Relaxed structures from a DFT study of these cases:
- In on Si's site with added H near the interface of HfO2 on Si(001)
- In on Si's site near the interface of HfO2 on Si(001)

They can include metastable forms and reference structures, such as a clean host or a free molecule. Learned potentials proposed many of the starting structures, and made any amorphous part.

A periodic cell (H4Hf39InO90Si103, charge +1), relaxed in r2SCAN:
237
Lattice="10.8885 0 0 0 10.8885 0 -0.3885 -0.5417 31.6355" pbc="T T T"
O 1.349 9.327 0.151
O 1.212 4.123 0.263
Si 7.656 8.356 0.355
Si 0.178 10.453 0.392
Si 5.383 10.696 0.416
Si 2.425 3.043 0.511
Si 0 5.162 0.642
Si 7.476 3.154 0.703
Si 5.849 4.942 0.707
Si 2.417 8.194 0.654
Si 1.262 1.284 1.655
Si 9.348 9.438 1.669
Si 6.575 1.311 1.815
Si 9.328 3.988 1.907
Si 4 4.064 1.901
Si 1.174 6.717 1.941
Si 6.724 6.763 1.871
Si 3.955 9.468 1.852
Si 2.578 -0.019 3.146
Si 10.754 2.567 3.12
Si 8.043 10.833 3.079
Si 5.251 2.622 3.25
Si 2.616 5.406 3.24
Si 5.308 8.09 3.199
Si 10.656 8.116 3.168
Si 8.078 5.436 3.27
Si 9.387 1.258 4.507
Si 1.224 3.979 4.496
Si 6.657 4.023 4.542
Si 1.186 9.483 4.484
Si 6.697 9.48 4.491
Si 3.913 1.277 4.587
Si 3.943 6.764 4.589
Si 9.419 6.765 4.619
Si 5.323 -0.083 5.883
Si 10.73 -0.08 5.89
Si 8.034 2.64 5.868
Si 2.568 2.658 5.909
Si 5.297 5.375 5.919
Si 10.792 5.361 5.894
Si 2.545 8.126 5.884
Si 8.021 8.13 5.905
Si 1.214 1.283 7.231
Si 9.404 4.001 7.214
Si 6.675 6.748 7.24
Si 3.943 9.456 7.227
Si 6.672 1.284 7.252
Si 3.931 4.015 7.28
Si 1.236 6.732 7.274
Si 9.386 9.456 7.277
Si 2.581 -0.074 8.577
Si 8.021 -0.075 8.643
Si 5.309 2.643 8.623
Si 10.771 2.661 8.578
Si 8.052 5.375 8.561
Si 5.285 8.083 8.591
Si 10.742 8.084 8.637
Si 2.587 5.378 8.665
Si 9.441 1.301 9.927
Si 6.693 4.044 9.926
Si 3.91 1.279 9.956
Si 1.201 3.999 9.999
Si 3.972 6.741 9.999
Si 9.384 6.692 9.975
Si 6.643 9.413 9.97
Si 1.251 9.455 9.954
Si 8.13 2.739 11.249
Si -0.101 -0.055 11.304
Si 5.231 -0.1 11.323
Si 5.34 5.351 11.346
Si 7.961 7.991 11.326
Si 2.606 8.112 11.345
Si 2.557 2.622 11.361
Si -0.139 5.367 11.391
Si 6.82 1.235 12.367
Si 9.421 9.363 12.501
Si 3.974 3.974 12.65
Si 1.306 6.705 12.695
Si 1.205 1.282 12.768
Si 9.394 4.027 12.797
Si 6.639 6.66 12.811
Si 3.902 9.453 12.785
Si 8.061 -0.113 13.748
Si -0.139 8.094 13.942
Si 2.696 5.332 14.1
Si 5.238 8.04 14.119
Si 2.517 -0.08 14.18
In 5.404 2.436 14.194
Si -0.108 2.685 14.155
Si 8.037 5.348 14.238
Si 6.667 9.564 15.141
Si 9.202 1.277 15.205
Si 9.495 6.787 15.384
Si 1.085 9.414 15.419
Si 1.312 4.066 15.516
Si 3.934 6.701 15.608
Si 3.777 1.154 15.719
Si 7.24 2.168 16.132
Si 7.213 4.475 16.327
Si 8.094 8.33 16.459
Si 10.28 -0.27 16.567
Si 1.994 7.619 16.635
Si 0.341 5.868 16.716
Si 5.487 -0.081 16.766
Si 2.897 2.968 16.944
O 6.55 1.128 17.244
Si 5.15 5.283 17.18
O 9.15 9.493 17.199
H 8.194 4.995 17.337
O 6.972 7.627 17.36
O 4.095 4.011 17.455
O 10.561 0.461 18.007
H 2.231 8.028 18.037
O 5.024 9.837 18.004
O -0.017 5.439 18.225
O 2.357 2.462 18.395
O 5.567 5.866 18.648
Hf 5.944 8.028 19.085
Hf 9.192 10.275 19.317
O 7.697 9.012 19.411
Hf 0.969 1.443 19.488
O 1.645 10.341 19.534
O 3.864 7.936 19.62
Hf 3.641 10.027 19.74
O 10.531 2.874 19.775
O 8.044 0.942 19.877
O 4.317 1.087 19.93
O 8.539 6.19 19.855
O 5.942 3.071 20.047
Hf 10.075 4.897 19.973
Hf 3.917 3.195 20.258
O 10.096 8.787 20.294
O 2.466 4.596 20.512
Hf 6.801 4.996 20.512
O 5.465 9.753 20.645
O 8.476 3.815 20.674
O 10.454 0.419 20.783
Hf 6.219 0.915 20.792
O 6.498 7.182 20.812
O 2.053 1.994 21.094
O 4.792 5.092 21.124
Hf 3.305 6.645 21.166
Hf 8.376 7.901 21.197
Hf 9.173 2.045 21.394
O 0.312 5.307 21.544
Hf 0.822 9.609 21.486
O 1.487 7.678 21.591
O 2.911 10.103 21.646
O 7.616 9.93 21.886
O 7.273 1.973 22.195
O 4.024 2.893 22.274
Hf 1.625 3.845 22.307
O 9.108 6.378 22.422
O 4.377 7.707 22.361
O 6.886 4.948 22.538
O -0.256 2.857 22.565
O 5.213 0.486 22.662
Hf 3.166 0.89 22.779
O 10.147 8.764 22.837
Hf 5.684 9.129 22.767
O 2.997 5.466 22.957
Hf 0.13 6.795 23.01
O 1.039 -0.217 23.272
Hf 4.983 4.559 23.263
O 7.409 8.006 23.274
O 9.193 0.809 23.401
O 2.006 2.292 23.699
Hf 8.599 9.795 23.736
Hf 7.82 6.045 24.038
Hf 0.175 1.51 24.102
Hf 6.759 1.518 24.111
O 0.83 5.071 24.068
O 5.953 3.273 24.445
O 1.602 7.764 24.356
O 6.665 10.386 24.439
O 3.269 -0.222 24.516
O 5.708 6.033 24.524
O 9.908 6.691 24.848
O 4.95 8.627 24.767
Hf 2.587 6.031 24.966
O 3.643 4.282 25.105
O 8.527 4.449 25.224
Hf 1.632 9.605 25.286
O 5.11 1.355 25.605
O 0.227 2.89 25.552
O 8.857 9.647 25.719
O 0.694 0.426 25.805
O 7.982 1.543 25.772
Hf 10.494 4.832 25.78
O 7.63 7.071 25.864
Hf 4.76 10.3 25.915
Hf 5.652 7.288 26.111
Hf 4.378 3.027 26.409
O 3.638 6.866 26.5
O 1.387 5.688 26.56
Hf 9.386 7.797 26.588
O 0.332 8.73 26.753
O 3.034 9.512 26.802
Hf 7.783 3.317 26.857
O 5.93 4.228 26.901
O 6.216 9.23 27.06
Hf 7.996 -0.102 27.321
O 2.495 2.724 27.341
Hf 0.466 1.853 27.371
O 9.759 3.408 27.369
O 9.874 6.018 27.522
O 9.804 0.526 27.882
O 4.477 0.348 27.953
O 7.075 1.729 28.021
Hf 2.315 6.694 28.133
O 6.099 6.763 28.118
O 8.873 8.926 28.228
O 1.421 0.245 28.557
O 3.662 5.318 28.69
Hf -0.08 9.746 28.687
O 4.721 2.98 28.753
O 7.813 4.35 28.753
Hf 3.111 9.952 28.823
Hf 5.848 4.92 28.881
Hf 10.077 4.648 29.027
O 1.633 8.487 29.015
O 0.523 3 29.1
O 6.924 -0.41 29.201
Hf 2.5 3.642 29.152
O 1.185 5.392 29.194
Hf 6.366 8.507 29.179
Hf 5.618 1.195 29.283
O 4.382 8.476 29.258
O 7.496 7.34 30.464
O 10.209 10.236 30.526
O 4.434 -0.02 30.664
O 2.792 2.412 30.712
O 5.349 4.856 30.799
H 7.307 2.281 30.862
O 9.766 5.11 30.932
H 2.677 6.978 31.131
O 6.111 9.004 31.568

A periodic cell (H4Hf39InO90Si103, charge -1), relaxed in r2SCAN:
237
Lattice="10.8885 0 0 0 10.8885 0 -0.3885 -0.5417 31.6355" pbc="T T T"
O 1.345 9.311 0.147
O 1.214 4.111 0.255
Si 7.651 8.343 0.357
Si 0.178 10.443 0.397
Si 5.377 10.683 0.418
Si 2.427 3.032 0.517
Si 0.002 5.148 0.648
Si 7.471 3.14 0.713
Si 5.847 4.932 0.713
Si 2.414 8.182 0.664
Si 1.263 1.271 1.665
Si 9.345 9.426 1.673
Si 6.572 1.292 1.82
Si 9.33 3.976 1.913
Si 3.999 4.053 1.909
Si 6.723 6.751 1.879
Si 3.953 9.456 1.861
Si 1.173 6.703 1.951
Si 10.753 2.553 3.134
Si 8.04 10.817 3.092
Si 2.577 -0.033 3.161
Si 5.307 8.076 3.212
Si 10.654 8.101 3.179
Si 5.249 2.603 3.256
Si 2.614 5.392 3.254
Si 8.078 5.422 3.28
Si 9.386 1.243 4.525
Si 1.222 3.965 4.516
Si 1.183 9.468 4.501
Si 6.696 9.463 4.511
Si 3.912 1.264 4.605
Si 6.659 3.998 4.55
Si 3.942 6.749 4.607
Si 9.417 6.75 4.636
Si 5.324 -0.093 5.9
Si 10.728 -0.098 5.908
Si 2.565 2.641 5.93
Si 8.037 2.626 5.89
Si 5.295 5.342 5.924
Si 10.79 5.346 5.915
Si 2.546 8.113 5.903
Si 8.019 8.109 5.926
Si 9.409 3.983 7.248
Si 6.67 6.707 7.247
Si 3.945 9.446 7.247
Si 1.208 1.269 7.257
Si 6.674 1.269 7.28
Si 3.931 3.996 7.307
Si 1.236 6.716 7.298
Si 9.382 9.444 7.303
Si 2.587 -0.077 8.599
Si 10.773 2.641 8.617
Si 8.043 5.349 8.591
Si 5.287 8.044 8.576
Si 8.021 -0.092 8.668
Si 5.309 2.627 8.652
Si 2.586 5.361 8.687
Si 10.74 8.069 8.653
Si 3.917 1.262 9.999
Si 9.419 1.305 9.974
Si 1.221 3.974 10.045
Si 6.69 4.022 9.976
Si 3.976 6.732 10.015
Si 9.385 6.671 9.999
Si 1.249 9.45 9.97
Si 6.626 9.364 9.959
Si 5.251 -0.175 11.289
Si -0.09 -0.05 11.315
Si 8.069 2.671 11.312
Si 7.974 7.989 11.335
Si 2.619 2.642 11.422
Si 10.735 5.336 11.408
Si 5.335 5.359 11.366
Si 2.593 8.094 11.351
Si 6.673 1.214 12.445
Si 9.418 9.385 12.52
Si 1.273 6.706 12.709
Si 1.226 1.288 12.784
Si 4.015 4.025 12.755
Si 9.367 3.996 12.818
Si 6.653 6.656 12.829
Si 3.9 9.437 12.781
Si 8.049 -0.095 13.71
Si -0.156 8.099 13.917
Si 2.67 5.376 14.081
Si 5.245 8.041 14.129
Si 2.527 -0.089 14.191
In 5.447 2.51 14.245
Si -0.103 2.679 14.172
Si 8.036 5.332 14.273
Si 6.674 9.584 15.136
Si 9.165 1.299 15.208
Si 9.504 6.8 15.379
Si 1.075 9.41 15.396
Si 1.333 4.076 15.528
Si 3.941 6.692 15.618
Si 3.789 1.141 15.715
Si 7.222 2.235 16.152
Si 7.283 4.512 16.412
Si 8.103 8.346 16.438
Si 10.275 -0.249 16.535
Si 2.001 7.632 16.629
Si 0.355 5.884 16.703
Si 5.491 -0.059 16.758
Si 2.937 2.959 16.926
Si 5.189 5.269 17.189
O 9.152 9.514 17.209
O 6.559 1.137 17.257
H 8.247 5.128 17.391
O 7.003 7.646 17.379
O 4.133 3.993 17.531
O 10.573 0.476 17.993
H 2.201 8.064 18.033
O 5.062 9.849 18.029
O -0.001 5.482 18.233
O 2.377 2.488 18.408
O 5.582 5.889 18.67
Hf 5.956 8.05 19.059
Hf 9.197 10.29 19.288
Hf 0.967 1.457 19.446
O 7.698 9.037 19.434
O 1.653 10.361 19.535
O 3.869 7.959 19.626
Hf 3.653 10.047 19.712
O 10.538 2.895 19.772
O 8.047 0.953 19.878
O 4.304 1.114 19.937
Hf 10.079 4.923 19.945
O 8.547 6.227 19.878
O 5.931 3.088 20.056
Hf 3.897 3.22 20.18
O 10.101 8.812 20.288
O 2.46 4.626 20.498
Hf 6.793 5.033 20.484
O 8.465 3.835 20.63
O 5.457 9.794 20.662
O 10.457 0.441 20.772
Hf 6.214 0.963 20.776
O 6.496 7.22 20.822
O 2.038 2.015 21.078
O 4.788 5.123 21.11
Hf 3.308 6.67 21.149
Hf 8.378 7.923 21.192
Hf 9.178 2.075 21.36
O 0.306 5.319 21.537
Hf 0.825 9.634 21.468
O 1.482 7.697 21.588
O 2.913 10.129 21.638
O 7.608 9.944 21.907
O 7.288 2.002 22.185
O 3.997 2.932 22.236
Hf 1.632 3.855 22.28
O 9.108 6.392 22.436
O 4.369 7.726 22.364
O 6.88 4.971 22.523
O -0.259 2.871 22.559
O 5.223 0.539 22.662
Hf 3.177 0.926 22.741
Hf 5.685 9.146 22.747
O 10.139 8.775 22.834
O 2.993 5.482 22.949
Hf 0.13 6.807 22.999
Hf 4.976 4.57 23.23
O 1.028 -0.214 23.274
O 7.401 8.015 23.288
O 9.182 0.823 23.417
O 2.007 2.303 23.687
Hf 8.597 9.804 23.734
Hf 7.812 6.054 24.03
Hf 0.176 1.524 24.085
Hf 6.767 1.53 24.091
O 0.829 5.085 24.065
O 5.941 3.277 24.412
O 1.605 7.775 24.354
O 6.648 10.402 24.442
O 3.278 -0.199 24.497
O 5.701 6.036 24.522
O 4.946 8.632 24.765
O 9.912 6.7 24.852
Hf 2.587 6.04 24.955
O 3.637 4.289 25.097
O 8.525 4.456 25.225
Hf 1.638 9.626 25.262
O 0.225 2.9 25.544
O 5.118 1.372 25.615
O 8.837 9.652 25.723
O 0.698 0.442 25.798
O 7.971 1.549 25.78
Hf 10.495 4.844 25.773
O 7.629 7.07 25.868
Hf 4.767 10.313 25.896
Hf 5.651 7.296 26.103
Hf 4.374 3.038 26.401
O 3.639 6.868 26.499
O 1.39 5.695 26.558
Hf 9.387 7.805 26.582
O 0.325 8.753 26.734
O 3.035 9.527 26.786
Hf 7.788 3.317 26.858
O 5.934 4.223 26.898
O 6.212 9.234 27.061
Hf 7.991 -0.101 27.325
O 2.494 2.727 27.339
Hf 0.465 1.86 27.36
O 9.764 3.414 27.368
O 9.879 6.028 27.525
O 9.804 0.531 27.877
O 4.483 0.348 27.954
O 7.086 1.733 28.041
Hf 2.325 6.694 28.131
O 6.095 6.761 28.116
O 8.878 8.931 28.229
O 1.424 0.25 28.55
O 3.667 5.312 28.688
Hf -0.079 9.751 28.681
O 4.722 2.978 28.753
O 7.817 4.355 28.752
Hf 3.112 9.955 28.807
Hf 5.85 4.917 28.883
Hf 10.084 4.653 29.027
O 1.629 8.487 28.997
O 0.524 3 29.097
O 6.921 -0.416 29.203
Hf 2.501 3.638 29.156
O 1.192 5.391 29.192
O 4.366 8.462 29.241
Hf 6.354 8.502 29.183
Hf 5.619 1.194 29.291
O 7.488 7.332 30.459
O 10.222 10.23 30.524
O 4.432 -0.035 30.658
O 2.791 2.404 30.712
O 5.357 4.846 30.8
H 7.292 2.27 30.867
O 9.775 5.102 30.932
H 2.672 6.971 31.136
O 6.099 8.987 31.554

A periodic cell (H4Hf39InO90Si103, charge +1), relaxed in HSE06:
237
Lattice="10.8885 0 0 0 10.8885 0 -0.3885 -0.5417 31.6355" pbc="T T T"
O 1.342 9.358 0.184
O 1.186 4.133 0.305
Si 7.644 8.389 0.39
Si 0.169 10.482 0.402
Si 5.376 10.718 0.439
Si 2.408 3.07 0.545
Si 5.84 4.97 0.731
Si 10.873 5.185 0.656
Si 2.403 8.225 0.695
Si 7.457 3.184 0.754
Si 1.24 1.313 1.679
Si 9.335 9.48 1.69
Si 6.549 1.339 1.848
Si 9.31 4.03 1.934
Si 3.981 4.104 1.921
Si 6.702 6.797 1.895
Si 3.938 9.507 1.881
Si 1.148 6.746 1.962
Si 8.025 -0.019 3.103
Si 10.734 2.601 3.139
Si 2.556 0.017 3.169
Si 5.288 8.125 3.222
Si 10.633 8.151 3.184
Si 5.223 2.658 3.267
Si 2.594 5.442 3.259
Si 8.055 5.475 3.29
Si 9.36 1.302 4.527
Si 1.2 4.016 4.511
Si 6.629 4.059 4.549
Si 1.159 9.519 4.496
Si 6.674 9.518 4.51
Si 3.883 1.321 4.607
Si 3.916 6.804 4.606
Si 9.391 6.809 4.637
Si 5.296 -0.037 5.891
Si 10.702 -0.045 5.9
Si 2.534 2.696 5.929
Si 8.004 2.687 5.88
Si 5.272 5.408 5.924
Si 10.766 5.401 5.902
Si 2.517 8.166 5.894
Si 7.996 8.171 5.922
Si 1.172 1.323 7.244
Si 9.367 4.056 7.222
Si 6.641 6.787 7.242
Si 3.906 9.508 7.226
Si 6.646 1.328 7.261
Si 3.904 4.055 7.286
Si 1.205 6.774 7.28
Si 9.357 9.501 7.293
Si 2.54 -0.034 8.585
Si 5.278 2.684 8.628
Si 10.714 2.699 8.581
Si 8.023 5.434 8.576
Si 5.256 8.136 8.569
Si 10.714 8.125 8.648
Si 7.992 -0.028 8.654
Si 2.558 5.419 8.664
Si 6.665 4.088 9.921
Si 3.879 1.313 9.951
Si 9.392 1.351 9.955
Si 1.152 4.041 9.974
Si 3.934 6.812 9.971
Si 9.355 6.754 9.999
Si 1.206 9.5 9.969
Si 6.601 9.457 9.956
Si 5.201 -0.087 11.31
Si -0.135 0.003 11.329
Si 2.506 2.651 11.334
Si 8.056 2.769 11.282
Si 5.329 5.449 11.303
Si 7.933 8.086 11.346
Si 2.569 8.15 11.349
Si 10.713 5.39 11.388
Si 6.638 1.351 12.408
Si 3.868 4.117 12.503
Si 9.343 9.495 12.558
Si 1.246 6.749 12.68
Si 1.196 1.318 12.79
Si 9.362 4.053 12.792
Si 6.631 6.723 12.798
Si 3.875 9.483 12.78
Si 7.946 0.068 13.838
Si 10.684 8.141 13.953
Si 2.675 5.37 14.106
Si 5.216 8.078 14.118
Si 2.518 -0.059 14.198
Si -0.127 2.717 14.157
In 5.283 2.701 14.205
Si 8.017 5.385 14.211
Si 6.648 9.593 15.15
Si 9.231 1.335 15.302
Si 9.475 6.783 15.391
Si 1.098 9.397 15.408
Si 1.313 4.071 15.502
Si 3.939 6.71 15.607
Si 3.853 1.192 15.66
Si 6.721 4.135 15.727
Si 8.098 8.35 16.44
Si 1.991 7.602 16.622
Si 10.314 10.595 16.558
Si 0.332 5.856 16.705
Si 5.532 -0.032 16.789
Si 7.699 2.296 16.834
Si 2.913 2.957 16.929
Si 5.169 5.231 17.132
O 9.158 9.494 17.185
O 6.613 1.12 17.287
O 6.971 7.656 17.327
O 4.058 4.025 17.498
O 10.596 0.412 18.011
H 2.22 8.028 18.02
O 5.04 9.87 18.004
H 8.419 2.704 18.059
O -0.035 5.399 18.201
O 2.36 2.398 18.351
O 5.681 5.8 18.57
Hf 5.976 7.998 19.067
Hf 9.228 10.231 19.32
O 7.732 8.967 19.414
Hf 1 1.402 19.484
O 1.679 10.305 19.543
O 3.903 7.9 19.595
Hf 3.677 9.998 19.743
O 10.565 2.831 19.787
O 8.078 0.885 19.903
O 8.575 6.138 19.861
O 4.337 1.059 19.956
Hf 10.107 4.851 19.972
O 5.97 3.02 20.057
Hf 3.942 3.168 20.26
O 10.119 8.75 20.308
O 2.49 4.566 20.516
Hf 6.834 4.953 20.498
O 5.496 9.722 20.643
O 8.51 3.772 20.678
O 10.489 0.38 20.78
Hf 6.244 0.886 20.806
O 6.528 7.126 20.773
O 2.086 1.974 21.086
O 4.819 5.058 21.093
Hf 3.336 6.616 21.16
Hf 8.392 7.854 21.192
Hf 9.207 2.003 21.401
O 0.337 5.276 21.546
Hf 0.852 9.576 21.49
O 1.516 7.645 21.589
O 2.939 10.072 21.648
O 7.632 9.886 21.896
O 7.31 1.929 22.211
O 4.043 2.877 22.274
Hf 1.653 3.818 22.309
O 4.417 7.674 22.344
O 9.136 6.352 22.43
O 6.904 4.925 22.531
O -0.223 2.823 22.567
O 5.236 0.461 22.664
Hf 3.188 0.863 22.771
O 10.183 8.736 22.847
Hf 5.708 9.104 22.775
O 3.032 5.447 22.951
Hf 0.156 6.768 23.01
O 1.078 -0.242 23.273
Hf 5.009 4.538 23.255
O 7.429 7.967 23.264
O 9.241 0.765 23.398
O 2.034 2.262 23.693
Hf 8.623 9.762 23.73
Hf 7.845 6.013 24.041
Hf 0.209 1.483 24.103
Hf 6.767 1.49 24.122
O 0.864 5.049 24.069
O 5.95 3.241 24.444
O 1.626 7.738 24.357
O 6.69 10.357 24.433
O 3.302 -0.254 24.512
O 5.744 5.999 24.53
O 4.982 8.594 24.771
O 9.934 6.655 24.851
Hf 2.612 6.009 24.963
O 3.668 4.265 25.098
O 8.554 4.42 25.235
Hf 1.659 9.583 25.281
O 5.133 1.322 25.616
O 0.253 2.862 25.555
O 8.874 9.614 25.717
O 0.732 0.406 25.803
O 7.993 1.517 25.774
Hf 10.522 4.805 25.783
O 7.661 7.046 25.861
Hf 4.784 10.267 25.915
Hf 5.686 7.256 26.116
Hf 4.403 3.008 26.395
O 3.664 6.84 26.499
O 1.417 5.668 26.559
Hf 9.419 7.773 26.584
O 0.353 8.717 26.747
O 3.058 9.491 26.799
Hf 7.817 3.289 26.874
O 5.956 4.183 26.917
O 6.235 9.191 27.063
Hf 8.031 -0.133 27.324
O 2.532 2.699 27.345
Hf 0.501 1.829 27.371
O 9.795 3.391 27.373
O 9.908 5.993 27.523
O 9.839 0.499 27.874
O 4.512 0.309 27.957
O 7.121 1.696 28.036
Hf 2.346 6.664 28.13
O 6.123 6.73 28.129
O 8.915 8.906 28.223
O 1.448 0.22 28.561
O 3.692 5.285 28.686
Hf -0.055 9.726 28.694
O 4.75 2.945 28.78
O 7.838 4.322 28.754
Hf 3.132 9.929 28.814
Hf 5.868 4.883 28.895
Hf 10.114 4.629 29.031
O 1.656 8.46 29.006
O 0.556 2.981 29.094
O 6.952 -0.447 29.195
Hf 2.53 3.617 29.159
O 1.223 5.364 29.196
Hf 6.371 8.482 29.181
Hf 5.653 1.159 29.281
O 4.395 8.455 29.268
O 7.491 7.368 30.506
O 10.226 10.243 30.527
O 4.455 -0.016 30.671
O 2.779 2.434 30.755
O 5.374 4.851 30.814
H 7.296 2.307 30.917
O 9.784 5.114 30.926
H 2.669 7.009 31.178
O 6.101 9.027 31.613

A periodic cell (H4Hf39InO90Si103, net moment 1 μB), relaxed in HSE06:
237
Lattice="10.8885 0 0 0 10.8885 0 -0.3885 -0.5417 31.6355" pbc="T T T"
O 1.345 9.354 0.182
O 1.19 4.132 0.3
Si 7.646 8.386 0.391
Si 0.173 10.479 0.403
Si 5.378 10.715 0.442
Si 2.411 3.068 0.548
Si 5.842 4.969 0.733
Si 10.877 5.183 0.658
Si 2.405 8.223 0.701
Si 7.458 3.181 0.758
Si 1.244 1.311 1.683
Si 9.338 9.477 1.693
Si 6.552 1.334 1.852
Si 9.314 4.027 1.937
Si 3.983 4.102 1.924
Si 6.705 6.795 1.898
Si 3.941 9.504 1.886
Si 1.151 6.742 1.967
Si 8.029 -0.023 3.109
Si 10.737 2.599 3.146
Si 2.56 0.015 3.176
Si 5.292 8.122 3.228
Si 10.636 8.148 3.191
Si 5.226 2.655 3.271
Si 2.598 5.439 3.266
Si 8.059 5.472 3.295
Si 9.365 1.298 4.536
Si 1.204 4.013 4.521
Si 1.163 9.515 4.506
Si 6.679 9.513 4.519
Si 3.888 1.318 4.615
Si 6.632 4.056 4.555
Si 3.92 6.8 4.615
Si 9.395 6.805 4.646
Si 5.302 -0.04 5.9
Si 10.708 -0.048 5.91
Si 2.541 2.693 5.937
Si 8.006 2.683 5.886
Si 5.276 5.404 5.932
Si 10.769 5.398 5.912
Si 2.522 8.163 5.904
Si 8 8.166 5.933
Si 9.369 4.049 7.233
Si 3.914 9.505 7.238
Si 1.179 1.322 7.256
Si 6.651 1.324 7.274
Si 3.91 4.051 7.3
Si 1.211 6.769 7.293
Si 6.644 6.78 7.255
Si 9.362 9.498 7.305
Si 2.553 -0.033 8.595
Si 5.284 2.68 8.64
Si 10.719 2.695 8.589
Si 8.024 5.424 8.586
Si 5.261 8.13 8.58
Si 7.998 -0.032 8.662
Si 2.563 5.416 8.674
Si 10.719 8.121 8.654
Si 6.671 4.08 9.944
Si 3.889 1.311 9.974
Si 9.397 1.35 9.968
Si 1.159 4.034 9.987
Si 9.359 6.745 10.006
Si 3.944 6.804 9.989
Si 1.219 9.498 9.975
Si 6.603 9.455 9.969
Si 5.222 -0.084 11.321
Si -0.123 -0.005 11.327
Si 2.516 2.66 11.341
Si 8.06 2.751 11.293
Si 5.322 5.434 11.318
Si 7.941 8.076 11.343
Si 10.719 5.39 11.39
Si 2.575 8.15 11.353
Si 6.645 1.35 12.459
Si 3.871 4.108 12.553
Si 9.355 9.484 12.557
Si 1.243 6.759 12.693
Si 1.206 1.316 12.79
Si 9.369 4.047 12.794
Si 6.634 6.715 12.8
Si 3.886 9.483 12.785
Si 7.977 0.037 13.804
Si 10.687 8.139 13.938
Si 2.655 5.395 14.082
Si 5.225 8.074 14.123
Si 2.529 -0.057 14.203
Si -0.117 2.714 14.161
In 5.28 2.692 14.197
Si 8.02 5.375 14.214
Si 6.666 9.593 15.147
Si 9.234 1.318 15.286
Si 9.484 6.779 15.386
Si 1.101 9.393 15.4
Si 1.33 4.075 15.507
Si 3.94 6.7 15.607
Si 3.855 1.186 15.689
Si 6.725 4.123 15.736
Si 8.112 8.345 16.426
Si 10.322 10.592 16.548
Si 1.994 7.6 16.617
Si 0.339 5.855 16.697
Si 5.542 -0.036 16.78
Si 7.709 2.283 16.817
Si 2.924 2.956 16.931
Si 5.178 5.223 17.128
O 9.168 9.492 17.192
O 6.626 1.108 17.3
O 6.992 7.653 17.332
O 4.072 4.015 17.539
O 10.6 0.415 18.008
H 8.453 2.675 18.034
H 2.209 8.035 18.015
O 5.058 9.861 18.011
O -0.036 5.409 18.201
O 2.365 2.422 18.374
O 5.692 5.802 18.572
Hf 5.981 8.001 19.044
Hf 9.225 10.235 19.306
O 7.727 8.975 19.42
Hf 0.995 1.403 19.469
O 1.681 10.311 19.543
O 3.906 7.905 19.595
Hf 3.683 10.002 19.73
O 10.564 2.836 19.791
O 8.075 0.886 19.907
O 8.574 6.149 19.864
O 4.324 1.069 19.952
Hf 10.106 4.858 19.959
O 5.958 3.023 20.06
Hf 3.923 3.178 20.216
O 10.116 8.758 20.304
O 2.48 4.579 20.509
Hf 6.825 4.966 20.479
O 8.5 3.778 20.656
O 5.49 9.743 20.653
O 10.487 0.385 20.776
Hf 6.235 0.913 20.796
O 6.523 7.138 20.77
O 2.075 1.978 21.081
O 4.811 5.069 21.078
Hf 3.336 6.626 21.15
Hf 8.387 7.86 21.186
Hf 9.206 2.013 21.386
O 0.33 5.278 21.543
Hf 0.851 9.584 21.48
O 1.512 7.651 21.585
O 2.938 10.08 21.644
O 7.63 9.884 21.902
O 7.313 1.942 22.206
O 4.024 2.895 22.251
Hf 1.654 3.82 22.296
O 4.414 7.679 22.343
O 9.132 6.357 22.432
O 6.896 4.934 22.52
O -0.227 2.827 22.566
O 5.237 0.487 22.662
Hf 3.19 0.877 22.752
O 10.179 8.739 22.846
Hf 5.706 9.112 22.762
O 3.029 5.453 22.945
Hf 0.153 6.771 23.002
Hf 5.002 4.541 23.235
O 1.071 -0.242 23.273
O 7.42 7.967 23.267
O 9.233 0.768 23.404
O 2.033 2.264 23.689
Hf 8.62 9.762 23.726
Hf 7.837 6.014 24.034
Hf 0.206 1.486 24.095
Hf 6.768 1.493 24.112
O 0.862 5.054 24.067
O 5.935 3.239 24.426
O 1.626 7.741 24.353
O 6.68 10.362 24.43
O 3.304 -0.245 24.503
O 5.738 5.996 24.528
O 9.933 6.656 24.849
O 4.978 8.593 24.769
Hf 2.609 6.012 24.955
O 3.66 4.267 25.091
O 8.55 4.42 25.233
Hf 1.66 9.591 25.267
O 5.137 1.326 25.622
O 0.249 2.864 25.55
O 8.863 9.614 25.716
O 0.733 0.411 25.799
O 7.987 1.518 25.777
Hf 10.519 4.808 25.777
O 7.658 7.042 25.86
Hf 4.785 10.27 25.906
Hf 5.683 7.257 26.111
Hf 4.401 3.012 26.385
O 3.663 6.839 26.496
O 1.415 5.67 26.555
Hf 9.418 7.775 26.578
O 0.349 8.724 26.736
O 3.057 9.495 26.791
Hf 7.817 3.287 26.874
O 5.956 4.179 26.913
O 6.233 9.192 27.062
Hf 8.027 -0.134 27.324
O 2.532 2.698 27.342
Hf 0.5 1.83 27.365
O 9.795 3.392 27.371
O 9.908 5.996 27.521
O 9.838 0.5 27.87
O 4.513 0.307 27.958
O 7.125 1.697 28.044
Hf 2.347 6.662 28.125
O 6.119 6.729 28.128
O 8.915 8.906 28.221
O 1.448 0.22 28.556
O 3.692 5.282 28.684
Hf -0.056 9.726 28.69
O 4.75 2.944 28.781
O 7.838 4.324 28.753
Hf 3.131 9.928 28.806
Hf 5.866 4.881 28.894
Hf 10.116 4.63 29.029
O 1.654 8.458 28.996
O 0.555 2.979 29.091
O 6.95 -0.45 29.194
Hf 2.53 3.614 29.158
O 1.224 5.361 29.192
Hf 6.368 8.479 29.183
Hf 5.652 1.158 29.284
O 4.39 8.452 29.263
O 7.492 7.367 30.504
O 10.233 10.239 30.525
O 4.457 -0.019 30.671
O 2.779 2.431 30.753
O 5.379 4.85 30.813
H 7.292 2.304 30.918
O 9.789 5.111 30.924
H 2.668 7.007 31.181
O 6.101 9.023 31.606
